First-principles data

According to DFT (LDA), the (110) surface of Ta5W (P4/mmm) (4.6 Å film) (remark: doubtful: it includes the strain energy of another functional's geometry) has a surface energy of 3.06 J/m2.
According to DFT-PBEsol, the diiron carbide(010) surface (Pbcm, orthorhombic) (t_film = 4.9 Å) has a surface energy of 3.36 J/m2.
According to PET-OMat-S (machine-learned potential), the Hf5Fe4Pd(101) surface (P4/mmm, tetragonal) (t_film = 6.0 Å) has a surface energy of 2.24 J/m2.
At the MEAM (force field) level, the Mn5Fe2(001) surface (C2/c, monoclinic) (t_film = 9.4 Å) shows a surface energy of 1.83 J/m2.
At the DFT-PBEsol level, the silver gallium ditelluride(11-20) surface (R3m, rhombohedral) (t_film = 8.9 Å) shows a surface energy of 0.17 J/m2.
According to r²SCAN+SOC, the (001) surface of Pt4Sn (Imma) (14.7 Å film) (remark: doubtful: it includes the strain energy of another functional's geometry) has a surface energy of 1.74 J/m2.
According to WC, the LaPtAs(110) surface (I4_1md, tetragonal) (t_film = 8.9 Å) (remark: doubtful: it includes the strain energy of another functional's geometry) has a surface energy of 1.15 J/m2.
At the PET-OMat-S (machine-learned potential) level, the (10-10) surface of Hf2V3Fe (P63/mmc) (8.9 Å film) shows a surface energy of 2.27 J/m2.
At the MACE-MPA-0 (machine-learned potential) level, the MnPt2Ni9(0001) surface (P-3m1, trigonal) (t_film = 18.6 Å) shows a surface energy of 1.82 J/m2.
According to DFT-HSE06, the zinc diarsenide(100) surface (P4_32_12, tetragonal) (t_film = 8.0 Å) has a surface energy of 0.77 J/m2.
According to r²SCAN+rVV10, the TaPt3Ni(001) surface (C2/c, monoclinic) (t_film = 8.9 Å) has a surface energy of 2.50 J/m2.
At the DFT (LDA) level, the (001) surface of Nb2Mo (I4/mmm) (14.6 Å film) (remark: doubtful: it includes the strain energy of another functional's geometry) shows a surface energy of 2.96 J/m2.
At the DFT-r2SCAN level, the Hf3RuZn2(110) surface (P4/mmm, tetragonal) (t_film = 4.6 Å) shows a surface energy of 1.96 J/m2.
According to PET-MAD-S 1.6 (machine-learned potential), the (0001) surface of Au2Sn3 (P63/mmc) (19.7 Å film) has a surface energy of 0.65 J/m2.
According to DFT-HSE06, the (110) surface of Ca2RuRhO6 (C2/m) (11.9 Å film) (remark: doubtful: it includes the strain energy of another functional's geometry) has a surface energy of 1.61 J/m2.
At the DFT-r2SCAN level, the cobalt phosphosulphide(010) surface (Pmn2_1, orthorhombic) (t_film = 8.7 Å) shows a surface energy of 1.64 J/m2.